Calculated properties

Zr(NMe2)4 adsorbed on hydroxylated β-Ga2O3(010), with 5.8 terminal OH and 5.8 bridging OH per nm², 0.73 intact molecules per nm² by r²SCAN+rVV10 (remark: at best metastable, as a reacted form is lower in r2SCAN+rVV10) => shortest Zr(adsorbate)-O(surface) bond length 2.16 Å, shortest N(adsorbate)-Ga(surface) bond length 2.07 Å, shortest H-bond distance r(H···N), surface O-H donor 1.89 Å, largest Zr-N bond length change, adsorbed minus free molecule 0.341 Å, largest C-N bond length change, adsorbed minus free molecule 0.022 Å, largest C-H bond length change, adsorbed minus free molecule -0.010 Å